formula	symmetry	system	method	remark	result
bare Ru(0001) against SiOCH (modelled by methylated amorphous SiO₂ with 2.8 Si-CH₃ and 1.4 OH per nm²)	-	initial uptake of bis(ethylcyclopentadienyl)ruthenium after the inhibitor bis(dimethylamino)dimethylsilane (100 Pa; a layer with a one-molecule gap in each cell wherever it stays, which leaves SiOCH with none), precursor at 10 Pa	transition-state theory on rev-vdW-DF2//r2SCAN+rVV10 (no better than guessing on published processes)	this method missed its lab check on sticking probabilities; first steps on ideal surfaces, not a film's selectivity; one patch of a glass that a learned potential made; the slab may have a lower form; this approach missed its lab check on selectivity; uptake on Ru(0001) may be too high; uptake on SiOCH may be too high	lg of the substrate-to-substrate uptake rate ratio, Ru(0001) divided by SiOCH, T = 250 °C 17.6; lg of the substrate-to-substrate uptake rate ratio, Ru(0001) divided by SiOCH, T = 350 °C 14.4
gaseous TiMeCl⁺	-	cation of: chloro(methyl)titanium	ωB97M-V//ωB97X-D3(BJ)	-	spin multiplicity of the lowest electronic state 2
Pca2₁ HfO₂ with Al on 3.12% and V on 3.12% of the cation sites	-	stress-free, one quasi-random Hf30AlVO64 cell	r²SCAN	-	average low-frequency dielectric constant at constant strain 25.0; static k value along the long a-axis at fixed strain 21.6; low-frequency dielectric constant along [010], clamped cell 27.3; clamped static relative permittivity along the polar axis c 26.2
an isolated pair of neutral Ti and Y atoms	-	lowest electronic state found, classical scattering by the repulsive part of the potential, by centre-of-mass energy	scalar-relativistic CCSD(T)	not checked against measurements; less sure, as one determinant describes the pair poorly	momentum-transfer cross section at 100 eV 4.03 Å²; momentum-transfer cross section at 300 eV 2.48 Å²; momentum-transfer cross section at 1000 eV 1.30 Å²; momentum-transfer cross section at 3000 eV 0.637 Å²
indium gallium zinc oxide	R3m, No. 160	V_O, ordered model, (1 Ga + 3 Zn)-coordinated O site, neutral, 1e20 defects/cm³, averaged over directions	r2SCAN + T-matrix and Boltzmann transport	this method missed its lab check; the real, disordered material conducts heat much less well; a lower structure may have been missed; this charge state may not be the stable one	300 K lattice thermal conductivity with phonon MFPs boundary-limited to 20 nm 4.83 W/m-K; 300 K lattice thermal conductivity with phonon MFPs boundary-limited to 100 nm 7.86 W/m-K; 300 K lattice thermal conductivity with phonon MFPs boundary-limited to 1000 nm 12.9 W/m-K
unsupported 12-cation-layer (011) slab cleaved from ferroelectric o-ZrO₂ (Pca21)	-	polar axis c, with 1 × (F⁻ added on the positive face and O replaced by F on the negative face) per 38 Å² cell	r2SCAN+rVV10	not checked against measurements	d_7,8 (cation layers numbered from the P+ surface) 1.785 angstrom; d_8,9 (cation layers numbered from the P+ surface) 1.808 angstrom; d_9,10 (cation layers numbered from the P+ surface) 1.769 angstrom; d_10,11 (cation layers numbered from the P+ surface) 1.873 angstrom; d_11,12 (cation layers numbered from the P+ surface) 1.622 angstrom
Rh(111) (clean surface)	-	surface Rh atom (bonded to 9 Rh, and to Al of the adsorbate; level with the adsorbate-free surface's top heavy atom) beside reacted AlCl3 (split into AlCl2 (on Rh) and Cl (on Rh)), coverage 1.01 per nm²	r2SCAN on r2SCAN+rVV10 geometries	other products may be lower	Rh Bader charge (ground state) -0.54 e; net Bader charge of the core-ionized rhodium atom, core-hole charge included -0.57 e
gas-phase dissociative electron attachment e⁻ + IrCp(CO)(SMe2) → Ir(CO)(SMe2)⁻ + Cp	-	-	r2SCAN-D4//ωB97X-D3(BJ)	not checked against measurements	thermochemical threshold at 0 K 2.54 eV
4H-SiC(0001), with one H on each top Si atom, after adsorbing 12.2 O per nm²	-	removal of one surface atom as Si(g), 0.98 nm² cell	RPBE//r2SCAN+rVV10	not checked against measurements; a rebuilt layer, which a real surface needn't reach; an upper bound; on the hexagonally stacked one of this polytype's two terraces	removal energy at the easiest site found, with any ligands taken from the surface 11.79 eV
ZrO₂:Ti (Pca2₁, Ti on 12.5% of cation sites)	-	stress-free, one quasi-random Zr28Ti4O64 cell, single domain, axis 1 the long one and 3 along the polarization as counted from fluorite	LDA	not checked against measurements	piezoelectric constant e33 -2.15 C/m²; piezoelectric constant e31 -2.22 C/m²; piezoelectric constant e32 -2.21 C/m²; piezoelectric constant e15 -0.40 C/m²; piezoelectric constant e24 0.88 C/m²
cubic boron nitride	-	H(N) defect, charge -2, H relaxed off the site, like an interstitial beside a vacancy	PBEsol	from a small supercell, whose images affect the defect strongly; rough, as a distortion around the defect is nearly unstable	H self-force constant along the softest principal axis 3.0 eV/Å²; on-site IFC of H (intermediate axis) 5.9 eV/Å²; on-site force constant of H along the stiffest direction 26.2 eV/Å²
amorphous In-Ga-Zn oxide (In:Ga:Zn = 2:3:1)	-	Zn atom (neighbours O at 1.94, 1.94 and 1.98 Å; H at 1.62 Å; nearest metal Zn at 2.88 Å; 1.62 Å from the defect) at interstitial H (charge -1; as H on metal; nearest metals Zn at 1.6 Å, Ga at 1.9 Å, Zn at 2.3 Å, Ga at 2.8 Å and Ga at 3.0 Å)	HSE06 ΔSCF on r2SCAN geometries	not checked against measurements; a learned potential made the glass; usually not the lowest form at this charge; without the cell's charged background, about 0.2 eV higher per unit of positive charge	ΔBE(Zn 2p) relative to the Zn mean in the defect-free film -0.11 eV
water attack that cleaves the Ta–N bond of the oxidized tantalum nitride surface model TaO(OH)₂-NHTaO(OH)₂ in an aqueous medium	-	3 further explicit waters, in pure water, hydrolysis	LC-ωPBE-D3(BJ)/SMD//B3LYP-D4	this method missed its lab check; the metal has fewer neighbors than in many solids, so may react far more easily than its film; the metal may hold too few waters; ωB97M-V's barriers on metals are below measured ones; forms with a further bridge, which can be much lower, were left out	ΔG‡(25 °C, largest rise from reactants or any earlier minimum) 47.1 kJ/mol; log10 of the Eyring rate constant per bond (s⁻¹) in pure water at 25 °C 4.5
Ti(HI)NI₂ adsorbate on the N/Ti-terminated TiN(100) facet	-	-	rev-vdW-DF2	a bond is so stretched that an adsorbate may be little more than its pieces	Bader net charge Q_ads -0.70 e; Δφ on adsorption at 1.07 nm² per adsorbate 0.91 eV; highest harmonic vibrational frequency of the adsorbate 2050 cm⁻¹
non-crystalline Si₃N₄ with 4.3 surface NH₂ and 4.3 surface NH per square nanometer	-	reaction phenol → OPh* + H* (by O-H scission, opening one of the surface's Si-N bonds), 1.16 nm² cell, gas at 10 Pa	transition-state theory on HSE06-D3(BJ)//r2SCAN+rVV10	r2SCAN+rVV10 missed its lab check on sticking probabilities; its edge-sharing tetrahedra may be unusually reactive; one patch of a glass that a learned potential made; the product can fall back, so it assumes a further step that takes 1 s; the slab has a lower form	log10 of the net rate per site in s⁻¹ at 150 °C, ignoring competing reactions -2.7; log10 of the net rate per site in s⁻¹ at 250 °C, ignoring competing reactions -2.2; log10 of the net rate per site in s⁻¹ at 350 °C, ignoring competing reactions -2.8; log10 of the net rate per site in s⁻¹ at 450 °C, ignoring competing reactions -4.2
a-Ga-Zn-O (cation ratio Ga:Zn = 5:1)	-	O atom (neighbours Ga at 1.84 Å (which has 5 O), Ga at 1.85 Å (3 O), Zn at 2.04 Å (5 O); 3.39 Å from the defect) at an O vacancy holding two H (charge +1; as H2; the missing O was bonded to 3 Ga; nearest metals Ga at 1.7 Å, Ga at 2.6 Å, Ga at 2.8 Å, Ga at 2.9 Å and Ga at 3.4 Å)	r²SCAN	not checked against measurements; a learned potential made the glass; this form is never the stable one in HSE06	¹⁷O a_iso -65.2 MHz; smallest-magnitude principal value of the ¹⁷O hyperfine tensor -51.8 MHz; intermediate-magnitude ¹⁷O A-tensor principal component -52.3 MHz; largest-magnitude principal value of the ¹⁷O hyperfine tensor -91.6 MHz
gaseous SiI3⁻	-	singlet, anion of: triiodosilyl radical	ωB97X-D3(BJ)	-	Si partial atomic charge (Hirshfeld) -0.07 e; per-atom I Hirshfeld charge -0.31 e
Mg-Ti co-doped wurtzite Al₀.₇₅Sc₀.₂₅N with 8.33% Mg and 8.33% Ti on the cation sites	-	stress-free, one quasi-random Al28Sc12Ti4Mg4N48 cell	r²SCAN	the same calculation in r2SCAN+rVV10 missed its lab check	in-plane optical dielectric constant (perpendicular to c) 5.12; optical dielectric constant along the c-axis 5.46
gallium(III) arsenide	-	V(As)-Hᵢ, charge -1, spin 1/2, about C1 symmetry, nucleus: Ga with 3 As at 2.49 to 2.67 Å, 1 Ga at 2.73 Å and 1 H at 2.77 Å, 3.62 Å from the atom with the most spin	HSE06	this charge is never the stable one	spin-up minus spin-down electron count in the atom's Voronoi cell 0.041 electrons; atomic s spin population ρs (PAW sphere) 0.018 electrons; atomic p spin population ρp (PAW sphere) 0.009 electrons; d-orbital spin population in the atom's PAW sphere 0.005 electrons
SiO2 on Si(001) under 1.5% biaxial tension	-	Si atom (bonded to 1 H at 1.47 Å, 2 O at 1.62 to 1.75 Å and 1 Si at 2.32 Å; bonded to the added H; 0.2 Å into the Si from the interface) at interstitial H (charge +1; 0.4 Å into the amorphous SiO2 from the interface) in a stack	PBEsol ΔSCF on HSE06 geometries	atoms' shifts narrowly missed their lab check; one small model of the interface; includes a wider rearrangement of the stack; the frozen core made Si's shifts 12% too large in test molecules	Si 2p chemical shift relative to the same atom in the absence of the defect 0.47 eV; Si 2p core-level shift in the initial-state approximation, with respect to the same atom in the absence of the defect 0.60 eV; core-hole screening contribution to the Si 2p shift with respect to the same atom in the absence of the defect -0.13 eV
the reaction AlH(CH3)F* → AlHF* + CH3* on Al-terminated Al3Ta(110)	-	-	rev-vdW-DF2	this method puts whole depositions too far uphill	reaction energy with each species adsorbed separately 0.76 eV
LaScO₃ (perovskite)	-	(110) film at +2% biaxial strain, space group Pnma, pseudocubic axes a ≤ b, single domain at 0 K and fixed strain	PBEsol	not checked against measurements	min. principal dielectric constant (static) 30.0; intermediate principal static dielectric constant 32.8; max. principal static k-value 37.5
silicon dioxide	P3₁21, No. 152	α-quartz structure, in tension along [0001], other stresses relaxed	r²SCAN	past the first instability in r2SCAN	ρv² of the slowest elastic wave at 47.5% elongation 9.0 GPa
Si(100)-(2×1):Cl with one Cl per dimer atom	-	reaction SiH4 → SiH3* + H* (opening one of the surface's Si-Si bonds), 1.18 nm² cell	optB88-vdW//r2SCAN+rVV10	not checked against measurements	E(adsorbed products) − E(separated reactants) 0.49 eV
H2S adsorbed on Ge(111), with one Cl on each top Ge atom	-	coverage 0.80 per nm², intact	r2SCAN+rVV10	-	adsorption-induced deformation energy of the surface 0.00 eV; deformation energy of the adsorbate 0.00 eV; interaction energy (E_int) of the distorted fragments, adsorbate and surface -0.15 eV; change in nonlocal dispersion energy on adsorption -0.08 eV; change in zero-point vibrational energy on adsorption 0.03 eV; highest harmonic wavenumber of the adsorbate 2705 cm⁻¹
Y-doped m-ZrO₂ (P21/c), 6.25 cat% Y, with 1.56% compensating O vacancies	-	stress-free, one quasi-random Zr30Y2O63 cell	LDA	-	shortest edge length of the pseudo-cubic unit cell 5.121 angstrom; middle pseudocubic lattice parameter 5.182 angstrom; max(apc, bpc, cpc) 5.268 angstrom
unsupported (0001) nanosheet of 4 cation layers taken from the wurtzite polymorph of ZnO (P6_3mc)	-	2×2 cell, with 1 × (O²⁻ added on the positive face and O²⁻ taken off on the negative face) per 36 Å² cell	r2SCAN on r2SCAN+rVV10 geometries	not checked against measurements; rough, as the bare film leaves this phase	ΔE per added surface charge pair vs. the bare slab (ΔE < 0 is favorable) 1.462 eV
an isolated pair of neutral Zn and Kr atoms	-	lowest electronic state found, the interaction energy over the bare nuclei's repulsion	scalar-relativistic r2SCAN	not checked against measurements	screening function χ at an internuclear separation of 2 Å 0.000397; screening function χ at an internuclear separation of 2.2 Å 0.000245; screening function χ at an internuclear separation of 2.4 Å 0.000153; screening function χ at an internuclear separation of 2.6 Å 9.5e-05; screening function χ at an internuclear separation of 2.8 Å 5.8e-05; screening function χ at an internuclear separation of 3 Å 3.43e-05
OSG network (SiCOH) of composition Si₃₂C₁₆O₄₈H₃₂ whose bridging units are 25% CH₂	-	one Ar atom, at one cell's bottleneck, in a ring of 11 Si, 3 C and 8 O atoms, centred 0.89 Å from the nearest atom of the undisturbed glass, closest contact Ar to H 2.37 Å	transition-state theory on r2SCAN+rVV10	not checked against measurements; the glass is a bond-switching model; uncertain by an order of magnitude or more; a real film may be far more permeable	log10 of that cell's dilute-gas permeability in mol/(m s Pa) at 200 °C -26.3; log10 of that cell's dilute-gas permeability in mol/(m s Pa) at 400 °C -22.7
bond-breaking step that turns adsorbed SiF₂CH₃ into adsorbed SiFCH₃ plus fluorine adatom on Co/Si-terminated CoSi(100)	-	-	harmonic transition-state theory on RPBE//rev-vdW-DF2	no saddle was found on the path	log10 of the rate constant of the forward reaction in s⁻¹ at 200 °C 8.9; log10 of the rate constant of the forward reaction in s⁻¹ at 300 °C 9.8; log10 of the rate constant of the forward reaction in s⁻¹ at 400 °C 10.5
polar orthorhombic (Pca21) HfO₂ with Ba on 3.12% of the cation sites and compensating vacancies on 1.56% of the O sites	-	(001) film at -2% biaxial strain, one quasi-random Hf31BaO63 cell, uniform polarization reversal through the tetragonal structure	r2SCAN+rVV10	this method missed its lab check; the tetragonal structure is distorted; real films switch at far lower fields	forward intrinsic coercive field (maximum-slope estimate from the switching path) 24.6 MV/cm; Ec (intrinsic, max. path slope, backward) 10.8 MV/cm
SiClI₃ on the Si-terminated (110) surface of Mo₃Si	-	-	RPBE//rev-vdW-DF2	the same calculation in rev-vdW-DF2 missed its lab check; some starts fell apart, so it may be short-lived	adsorption energy E_ads (negative = bound) -0.83 eV; formation energy referenced to gas-phase HCl, SiH₄, HI and H₂ -3.23 eV